Computed values

r2SCAN+rVV10 run on hexafluoroacetylacetone (enol) adsorbed on bare bixbyite Y2O3(111), molecular adsorption, coverage 0.52 nm⁻² (remark: at best metastable, as a reacted form is lower in r2SCAN+rVV10) finished: shortest adsorbate–surface O–Y distance = 2.46 Å, shortest adsorbate–surface F–Y distance = 2.57 Å, shortest adsorbate–surface C–O distance = 1.38 Å